Computed values

Calculations on an intermediate of the gas-phase ligand exchange IrCl3 + AlI3 → IrCl2I + AlClI2 (triplet, with both the old and the new bonds) with r2SCAN-D4//ωB97X-D3(BJ) (remark: not checked against measurements; strong spin-orbit coupling is left out) yield a H − H(separated reactants) at 298 K of -176.0 kJ mol⁻¹. Calculations on Y-for-Zn substitution at the (21-30) 180° domain wall of wurtzite-structure ZnO (IDB* inversion domain boundary, kinks every 2½ unit cells, wall step by motion of these kinks, defect charge +1, 1 defect per 89 Å² of wall) with HSE06 on r2SCAN+rVV10 geometries (remark: not checked against measurements; uncorrected for its images' field, which can attract the wall) yield a domain-wall step barrier through the defect, easier direction of 0.211 eV, a barrier to the wall stepping through the defect in the less favorable direction of 0.215 eV, an overall DW propagation barrier across the defect site (easier direction) of 0.599 eV and an overall activation energy for the domain wall to cross the defect, harder direction of 0.599 eV. Calculations on an In atom (bonded to 5 O; 2.08 Å from the defect) at an O vacancy (charge +2; the missing O was bonded to 3 In and 1 Ga; nearest metals In at 2.1 Å, Ga at 2.2 Å, In at 2.3 Å, In at 2.6 Å and Ga at 3.4 Å) in a-In-Ga-O (cation ratio In:Ga = 1:1) with r2SCAN (remark: not checked against measurements; a learned potential made the glass; without the cell's charged background, about 0.2 eV higher per unit of positive charge; with the core hole its sign may differ) yield an initial-state In 1s core-level shift (CLS) from the mean In binding energy in the defect-free film of 0.43 eV and an initial-state contribution to the In 1s binding energy shift, referenced to the same atom with no defect present of 0.55 eV. With r2SCAN, we obtain for a vacancy of Cd in zinc-blende CdTe (space group F-43m) (net spin 1 μB at charge -1 and 0 μB at charge -2) (remark: one charge is never the lowest (negative U); such energies were too low in their lab check) a vertical emission energy for recombination of a conduction band electron with the defect in charge state -1 of 0.77 eV, an E_abs for electron photoemission to the conduction band from q = -2 (vertical) of 0.92 eV, an Eem^vert (h⁺ capture, initial q = -2) of 0.26 eV and a vertical excitation energy from the VBM to the defect level, initial charge state -1 of 0.40 eV. Calculations on the InCl3···(CH3)3CNH2 reactant complex on the gas-phase protonolysis pathway to In((CH3)3CNH)Cl2 + HCl (in the singlet electronic state) with ωB97X-D3(BJ) yield an entropy relative to the separated reactants at 298 K and 1 bar of -160.5 J/(mol K) and a Hirshfeld fragment charge (first reactant) of -0.32 e. Calculations on an O–Nb defect pair (O_i–Nb_Zr) in monoclinic zirconium dioxide (space group P21/c) (charge 0, spin 1/2, about C1 symmetry, nucleus: Zr with 7 O at 2.06 to 2.30 Å, 3.13 Å from the atom with the most spin) with HSE06 (remark: this charge is never the stable one; the isotropic part is numerically unsure by about 3 MHz; the isotropic part lacks core polarization) yield a zirconium-91 principal hyperfine coupling (smallest in magnitude) of 5.94 MHz, a ⁹¹Zr principal hyperfine coupling constant of intermediate magnitude of 6.20 MHz and an A(⁹¹Zr) principal value (largest in magnitude) of 6.76 MHz. Calculations on Be on Ga's site in β-Ga2O3 (space group C2/m) (charge 0, spin 1/2, on the Ga site with 4 O at a mean 1.84 Å, about Cs symmetry, nucleus: Ga with 6 O at 1.94 to 2.09 Å, 4.19 Å from the atom with the most spin, mean of 2 alike) with DD-PBE0 on HSE06 geometries (remark: the isotropic part lacks core polarization) yield an A_iso(⁶⁹Ga) of -2.94 MHz and an anisotropic part (A∥ − a_iso)/2 of the ⁶⁹Ga hyperfine interaction of 0.22 MHz. With r2SCAN+rVV10, we obtain for Sc,W co-doped antipolar orthorhombic Pbca HfO2 with 12.5% Sc and 6.25% W on the cation sites (stress-free, Hf26Sc4W2O64 SQS supercell, one configuration) (remark: not checked against measurements) a shortest cell edge in the pseudocubic setting of 4.977 Å, a pseudocubic lattice parameter bpc, with apc ≤ bpc ≤ cpc of 5.036 Å and a longest pseudocubic axis of 5.206 Å.